Task: estimate the r²SCAN-D4/SMD//B3LYP-D4 result for the aqueous-phase attack of the OH⁻ ion that cleaves the Si–N bond of Si(NH₂)₃-NHSi(OH)₃ (a cluster representing silicon nitride) (3 extra explicit H2O, [etchant] = 1 M, associative alternative to the lowest pathway found) (remark: this method missed its lab check; ωB97M-V's Si-N barriers are far below those from measured etch rates).
Answer: Gibbs energy barrier at 25 °C (largest rise from the reactants or any minimum reached first) 54.3 kJ/mol

Task: estimate the PBE0-D3(BJ)/SMD//B3LYP-D4 result for the aqueous cleavage of the Si-H bond of SiH(SiH3)2-H (a cluster model of silicon) by water (helped by F⁻) (associative attack at 1 molar etchant, with 3 more water molecules included explicitly) (remark: this method missed its lab check).
Answer: Gibbs energy barrier at 25 °C (largest rise from the reactants or any minimum reached first) 103.5 kJ/mol and log10 of the Eyring rate per bond in s⁻¹ (25 °C, 1 mol/L of etchant) -5.3

Q: What does r²SCAN-D4/SMD//B3LYP-D4 give for the GeH₂(GeH₃)-GeH₃/H2O etch reaction (germanium cluster model, Ge-Ge bond breaking, HF-assisted, aqueous) (3 additional explicit waters, etchant concentration 1 mol/L, direct mechanism with no adduct formation, alternative to the lowest-energy path located) (remark: this method missed its lab check; rough, as a constrained structure stands in for a saddle; ωB97M-V's barriers for Ge and SiGe are far above those from measured etch rates)?
A: The Gibbs energy barrier at 25 °C (largest rise from the reactants or any minimum reached first) is 176.6 kJ/mol.

Task: estimate the ωB97M-V/SMD//B3LYP-D4 result for Si–C bond cleavage by aqueous OH⁻ in the low-k organosilicate cluster model Si(OSiH₃)₃-CH₃ (associative attack at 1 molar etchant, with 3 more water molecules included explicitly) (remark: this method missed its lab check; B3LYP-D4 and ωB97M-V disagree, so the saddle may be misplaced).
Answer: Gibbs energy barrier at 25 °C (largest rise from the reactants or any minimum reached first) 133.7 kJ/mol, log10 of the Eyring rate per bond in s⁻¹ (25 °C, 1 mol/L of etchant) -10.6 and log10 of the second-order Eyring rate constant per bond in L mol⁻¹ s⁻¹ (25 °C, dilute limit) -10.6

Q: What does r²SCAN-D4/SMD//B3LYP-D4 give for the aqueous cleavage of the Si-N bond of Si(OH)3-NHSi(CH3)3 (a cluster model of SiCN) by acid hydrolysis with H3O⁺ (3 further explicit waters, etchant at 1 mol/L, associative path) (remark: this method missed its lab check; ωB97M-V's Si-N barriers are far below those from measured etch rates)?
A: The Gibbs energy barrier at 25 °C (largest rise from the reactants or any minimum reached first) is 32.5 kJ/mol and the log10 of the Eyring rate per bond in s⁻¹ (25 °C, 1 mol/L of etchant) is 7.1.

Q: What does LC-ωPBE-D3(BJ)/SMD//B3LYP-D4 give for the aqueous Ge(OH)F₂-OGe(OH)₃ + H₃PO₄ reaction (Ge–O cleavage, GeO₂ cluster model) (associative attack at 1 molar etchant, with 3 more water molecules included explicitly) (remark: this method missed its lab check)?
A: The Gibbs energy barrier at 25 °C (largest rise from the reactants or any minimum reached first, even off the path) is 35.0 kJ/mol and the log10 of the Eyring rate per bond in s⁻¹ (25 °C, 1 mol/L of etchant) is 6.7.

Q: What does r²SCAN-D4/SMD//B3LYP-D4 give for the aqueous cleavage of the Ge-O bond of Ge(OH)3-OGe(OH)3 (a cluster model of GeO2) by Cl⁻ (3 further explicit waters, etchant at 1 mol/L, associative path) (remark: this method missed its lab check)?
A: The Gibbs energy barrier at 25 °C (largest rise from the reactants or any minimum reached first) is 68.7 kJ/mol and the log10 of the Eyring rate per bond in s⁻¹ (25 °C, 1 mol/L of etchant) is 0.8.

Q: What does ωB97M-V/C-PCM//B3LYP-D4 give for the aqueous Y(OH)F(H₂O)-OY(OH)₂(H₂O) + HCl reaction (Y–O cleavage, Y₂O₃ cluster model) (3 extra explicit H2O, [preassociated etchant] = 1 M, via initial coordination of the entering group to the metal) (remark: this method missed its lab check; the metal has fewer neighbors than in many solids, so may react far more easily than its film; the metal may hold too few waters; ωB97M-V's barriers on metals are below measured ones; forms with a further bridge, which can be much lower, were left out)?
A: The Gibbs energy barrier at 25 °C (largest rise from the reactants or any minimum reached first) is 73.4 kJ/mol and the log10 of the Eyring rate per bond in s⁻¹ (25 °C, 1 mol/L of preassociated etchant) is -0.1.